With HSE06 on r2SCAN+rVV10 geometries, we obtain for a perovskite superlattice with SrTiO<sub>3</sub> and SrSnO<sub>3</sub> layered parallel to the (111) plane (3 + 1 cation planes per period, cell relaxed to zero stress, C2/m) (remark: not checked against measurements) a calculated bandgap of 4.01 eV.

Calculations on In-substituted m-phase HfO<sub>2</sub> (P21/c) with an In cation fraction of 6.25% and a compensating O-vacancy fraction of 1.56% (-2% biaxial strain relative to the polar phase's (111) plane, lowest-energy orientation for this phase, one Hf<sub>30</sub>In<sub>2</sub>O<sub>63</sub> SQS cell) with HSE06 on r2SCAN+rVV10 geometries (remark: not checked against measurements; the monoclinic phase is strongly distorted) yield a calculated bandgap (counting any defect levels) of 5.12 eV.

With LDA, we obtain for Hf-substituted anatase TiO<sub>2</sub> (2 Hf on Ti sites per 8 formula units) (one SQS realization, zero-stress geometry, s.g. C2/m) (remark: not checked against measurements; functionals give different space groups) a calculated bandgap of 2.14 eV.

With r2SCAN+rVV10, we obtain for P42/nmc tetragonal HfO<sub>2</sub> containing 6.25% cerium on the metal sites (+1% biaxial strain relative to the polar phase's (111) plane, lowest-energy orientation for this phase, one Hf<sub>30</sub>Ce<sub>2</sub>O<sub>64</sub> SQS cell) (remark: not checked against measurements; the tetragonal cell is distorted, and is tetragonal only on average; the atoms moved further after the cell was relaxed, which leaves some stress) a calculated bandgap (counting any defect levels) of 2.53 eV.

With G0W0@r2SCAN on r2SCAN+rVV10 geometries, we obtain for wurtzite AlN ((0001) film at -2% biaxial strain) (remark: the same calculation in HSE06 missed its lab check) a calculated bandgap of 6.83 eV.

Calculations on Hf<sub>0.5</sub>Zr<sub>0.5</sub>O<sub>2</sub> in the tetragonal P42/nmc structure with Nd replacing 18.8% of the cations, charge-balanced by vacancies on 4.69% of the O sites (stress-free, Hf<sub>13</sub>Zr<sub>13</sub>Nd<sub>6</sub>O<sub>61</sub> SQS supercell, one configuration) with HSE (remark: not checked against measurements; the tetragonal cell is distorted, and is tetragonal only on average; nearer to cubic than to tetragonal; 4f levels left out) yield a calculated bandgap (counting any defect levels) of 5.43 eV.

With HSE, we obtain for hexagonal wurtzite Al<sub>0.75</sub>Sc<sub>0.25</sub>N with a cation-site Zn fraction of 2.08% and an anion-site O fraction of 2.08% (stress-free, Al<sub>35</sub>Sc<sub>12</sub>ZnN<sub>47</sub>O SQS supercell, one configuration) (remark: this method missed its lab check) a calculated bandgap (counting any defect levels) of 4.72 eV.

Calculations on Gd-doped wurtzite AlN with Gd on 8.33% of cation sites ((0001)-oriented film at -3% biaxial strain, single Al<sub>44</sub>Gd<sub>4</sub>N<sub>48</sub> special quasirandom structure) with HSE06 on r2SCAN+rVV10 geometries (remark: this method missed its lab check; 4f levels left out) yield a calculated bandgap (counting any defect levels) of 5.02 eV.